When rhombohedral Ca2 Fe3 La1 O8 (space group R3̄m) is calculated with r2SCAN+U, the density is 4.48 g/cc and the E_compound − E_competing phases is 204 meV/atom.

We ran r2SCAN on orthorhombic Ga3 La1 Ni5 (space group Cmcm) and found that its magnetization M is 0.0 μB/atom.